Computed values

Formula; Symmetry; System; Functional; Mean electron effective mass [electron masses]
C2H8ClNOGe; P-1; at 1.5 GPa; LDA; 1.10
Ag3SO4F; P-43m; -; HSE06; 0.45